DFT results

skutterudite iridium triantimonide; r²SCAN; lowest optical phonon frequency at Γ (imaginary shown as negative): 85.47 1/cm; lattice thermal conductivity at 300 K, averaged over x, y and z: 17.32 W/mK; κ_l,avg (300 K, no isotope scattering): 17.51 W/mK; vs lab value: thermal conductivity 17.7 W/(m K) (skutterudite, polycrystal, 298 K, hot-pressed)